With r2SCAN, we obtain for Hf4MoIr3 [I4/mmm, #139] a volume-specific absorption cross-section σ_abs/V of a small sphere in H₂O (400–700 nm) of 10 μm²/μm³ and a volume-specific absorption cross-section σ_abs/V of a small sphere in H₂O (700–1350 nm) of 5.2 μm²/μm³.